First-principles data

Within HSE06 on r2SCAN geometries, an O atom (bonded to 2 Ga and 1 Zn; 2.87 Å from the defect) at an O vacancy holding one H (charge -1; as H on metal; the missing O was bonded to 2 Ga and 2 Zn; nearest metals Ga at 1.8 Å, Zn at 2.2 Å, Ga at 2.4 Å, Zn at 3.3 Å and Ga at 3.6 Å) in amorphous In-Ga-Zn-O (In:Ga:Zn = 1:3:2) (remark: such values missed their lab check; a learned potential made the glass; metals trap two of the electrons, and in HSE06 such forms are almost never as stable as charge +1) is found to have a ¹⁷O quadrupolar coupling constant C_Q of 4.87 MHz.
Within r²SCAN, an O atom (bonded to 4 In; 3.42 Å from the defect) at interstitial H (charge -1; as a hydroxyl; nearest metals In at 2.3 Å, In at 2.6 Å, In at 2.7 Å, In at 2.9 Å and In at 3.0 Å) in amorphous-phase In2O3 (remark: such values missed their lab check; a learned potential made the glass; metals trap two of the electrons, and in HSE06 such forms are almost never as stable as charge +1; includes a lasting rearrangement of the glass) is found to have a ¹⁷O quadrupolar coupling constant C_Q of -2.28 MHz and an asymmetry η_Q of the quadrupole coupling tensor of 0.87.
Within LAK on r2SCAN geometries, an O atom (bonded to 2 In and 1 Ga at 1.91 to 2.13 Å) in amorphous In-Ga-O with In:Ga = 1:1 (non-defective cell, melt-quench realization 6) (remark: such values missed their lab check; a learned potential made the glass) is found to have a ¹⁷O quadrupolar coupling constant C_Q of 4.41 MHz.
Within LAK on r2SCAN geometries, an O atom (bonded to 1 Ga and 2 Zn; 3.52 Å from the defect) at an O vacancy with one H 3.0 Å away (charge -1; as H on metal; the missing O was bonded to 2 Ga and 2 Zn; the metals nearest to the vacant site are Ga at 1.1 Å, Ga at 1.7 Å, Zn at 2.5 Å, Ga at 3.2 Å and Zn at 3.4 Å) in amorphous Ga-Zn oxide (Ga:Zn = 2:1) (remark: such values missed their lab check; a learned potential made the glass; metals trap two of the electrons; includes a lasting rearrangement of the glass; the sign means little, as η is near 1) is found to have a ¹⁷O quadrupolar coupling constant C_Q of 2.67 MHz.